{"compound": "ScPt2Cu", "space_group": "I4/mmm", "method": "r2SCAN", "states at the Fermi level [per eV per atom]": 0.32}
{"compound": "Ca-Ni-Zn-Al compound CaNi3ZnAl", "space_group": "P2/m", "method": "r2SCAN", "states at the Fermi level [per eV per atom]": 0.53}
{"compound": "Ca2TiPd3Sb4 (calcium titanium palladium antimonide)", "space_group": "P-4m2", "method": "r2SCAN", "states at the Fermi level [per eV per atom]": 0.28}
{"compound": "Sc2PtCu2", "space_group": "Immm", "method": "r2SCAN", "states at the Fermi level [per eV per atom]": 0.52}
{"compound": "Sr-Mg-Au-Ga compound SrMgAu2Ga", "space_group": "I-4m2", "method": "r2SCAN", "states at the Fermi level [per eV per atom]": 0.50}
{"compound": "TlAgBiBr6 (thallium silver bismuth bromide)", "space_group": "P-31c", "method": "r2SCAN+rVV10", "states at the Fermi level [per eV per atom]": 0.61}
{"compound": "Sr-Mg-Au-Zn compound SrMg2AuZn", "space_group": "I4mm", "method": "r2SCAN", "states at the Fermi level [per eV per atom]": 0.56}
{"compound": "Ba-Y-Au compound BaYAu2", "space_group": "P4/mmm", "method": "r2SCAN", "states at the Fermi level [per eV per atom]": 0.86}